Calculated properties

PBE predicts that the VNbCN (11-20) surface (P3m1, no. 156) (slab thickness = 5.8 Å) has a γ_surf of 2.5 J/m2.
PW91 predicts that the (100) surface of SnP (I4mm) (7.7 Å film) (remark: doubtful: it includes the strain energy of another functional's geometry) has a γ_surf of 0.6 J/m2.
PET-MAD-S 1.6 (machine-learned potential) predicts that the trigonal tellurium (10-11) surface (P3_221, no. 154) (slab thickness = 11.6 Å) has a γ_surf of 0.3 J/m2.
LDA predicts that the MnCoGe2 (100) surface (C2/m, no. 12) (slab thickness = 5.5 Å) (remark: doubtful: it includes the strain energy of another functional's geometry) has a γ_surf of 2.3 J/m2.
LDA predicts that the InGaAl2N4 (100) surface (I-4, no. 82) (slab thickness = 9.0 Å) has a γ_surf of 2.8 J/m2.
PET-MAD-S 1.6 (machine-learned potential) gives the chalcopyrite silver thiogallate (110) surface (slab thickness = 6.1 Å) a γ_surf of 0.5 J/m2.
r²SCAN gives the IrPt (010) surface (Pmmn, no. 59) (slab thickness = 11.6 Å) (remark: doubtful: it includes the strain energy of another functional's geometry) a γ_surf of 2.6 J/m2.
r2SCAN+rVV10 gives the YScInN3 (010) surface (Imm2, no. 44) (slab thickness = 4.7 Å) (remark: doubtful: it includes the strain energy of another functional's geometry) a γ_surf of 1.2 J/m2.
r²SCAN predicts that the TiSnSe4 (110) surface (Imma, no. 74) (slab thickness = 10.6 Å) (remark: doubtful: it includes the strain energy of another functional's geometry) has a γ_surf of 0.2 J/m2.
r²SCAN predicts that the (010) surface of NiSi (Pmmn) (13.1 Å film) has a γ_surf of 1.8 J/m2.
MACE-MPA-0 (machine-learned potential) gives the cobalt (111) surface (Fd-3m, no. 227) (slab thickness = 5.6 Å) a γ_surf of 2.4 J/m2. In experiments on Co (phase not stated), the mean surface energy is 2.282 J/m² (high temperature, printed temperature unit doubtful).
PBEsol gives the (11-20) surface of In2BAs3 (P3m1) (6.0 Å film) a γ_surf of 0.2 J/m2.
PET-OMat-S (machine-learned potential) gives the (001) surface of LaMnSi2 (Cmcm) (8.1 Å film) a γ_surf of 1.3 J/m2.
AM05 gives the Pd2Pt4Ge3 (010) surface (Amm2, no. 38) (slab thickness = 11.6 Å) (remark: doubtful: it includes the strain energy of another functional's geometry) a γ_surf of 1.7 J/m2.
MACE-MPA-0 (machine-learned potential) predicts that the Hg3Zn2CdS3Se3 (10-10) surface (P31m, no. 157) (slab thickness = 6.2 Å) has a γ_surf of 0.2 J/m2.
PBE gives the Ti3VCN (100) surface (Imm2, no. 44) (slab thickness = 8.1 Å) a γ_surf of 2.0 J/m2.